First-principles data

## Mo(111) with adsorbed SiF₂
r2SCAN+rVV10//rev-vdW-DF2 results
remark: the same calculation in rev-vdW-DF2 missed its lab check on binding energies
harmonic Gibbs free energy of adsorption at 10 Pa and 200 °C: -2.33 eV
harmonic Gibbs free energy of adsorption at 10 Pa and 300 °C: -2.07 eV
harmonic Gibbs free energy of adsorption at 10 Pa and 400 °C: -1.81 eV